{"compound": "slab of Si0.5Ge0.5(100)-(2×1) with each dimer atom capped by a single H and HF subsequently added at an areal density of 3.3 nm⁻²", "system": "recoil ejection of GeH2 from the surface, whole GeH2 group kicked along the outward surface normal, 2 Ge–Si bonds to the surface, group's Ge atom 3.16 Å below the topmost atom, 1.22 nm² cell, 0 K", "method": "DFT (r2SCAN)", "mean length of its Ge-Si bonds to the surface (before the kick) [Å]": 2.37, "mean Ge-H bond length within the group (before the kick) [Å]": 1.54, "group Bader charge q_Bader before recoil [e]": -0.21}